Calculated properties

- gaseous RuO(HCOO)F3: ωB97X-D3(BJ) dipole moment 3.12 D